DFT-r2SCAN run on YLaGe2 [#26] finished: plasma energy = 3.14 eV, RMS Fermi velocity = 4.23 ×10⁵ m/s, ρ_0λ product = 21.8 ×10⁻¹⁶ Ω m², smallest principal plasma frequency = 2.13 eV, ħω_p (max) = 4.43 eV, resistivity–mean free path product along the best axis = 11.3 ×10⁻¹⁶ Ω m²
DFT-r2SCAN run on Zr2GeC MAX phase [#194] finished: plasma energy = 4.66 eV, RMS Fermi velocity = 5.80 ×10⁵ m/s, ρ_0λ product = 14.4 ×10⁻¹⁶ Ω m², smallest principal plasma frequency = 4.25 eV, ħω_p (max) = 4.85 eV, resistivity–mean free path product along the best axis = 14.0 ×10⁻¹⁶ Ω m²
DFT-r2SCAN run on Sc8P4S3 [C2/m] finished: plasma energy = 2.85 eV, RMS Fermi velocity = 3.64 ×10⁵ m/s, ρ_0λ product = 25.3 ×10⁻¹⁶ Ω m², smallest principal plasma frequency = 2.67 eV, ħω_p (max) = 3.02 eV, resistivity–mean free path product along the best axis = 22.4 ×10⁻¹⁶ Ω m²
DFT-r2SCAN run on SnCrZnSe4 [#74] finished: plasma energy = 2.51 eV, RMS Fermi velocity = 3.83 ×10⁵ m/s, ρ_0λ product = 32.5 ×10⁻¹⁶ Ω m², smallest principal plasma frequency = 2.47 eV, ħω_p (max) = 2.59 eV, resistivity–mean free path product along the best axis = 29.7 ×10⁻¹⁶ Ω m²